{"formula": "cubic Er4AgAl12 intermetallic", "sg": "Im-3m, #229", "case": "(110)-oriented surface", "xc": "r²SCAN", "surface energy [J/m²]": 1.31}
{"formula": "rhombohedral Mg4Rh3Au intermetallic", "sg": "R-3m, #166", "case": "(01-15)-oriented surface", "xc": "r²SCAN", "surface energy [J/m²]": 1.70}
{"formula": "hexagonal CoOs3 intermetallic", "sg": "P-6m2, #187", "case": "(10-10)-oriented surface", "xc": "r²SCAN", "surface energy [J/m²]": 3.13}
{"formula": "(11-20) wurtzite BP surface", "xc": "r²SCAN", "surface energy [J/m²]": 1.73}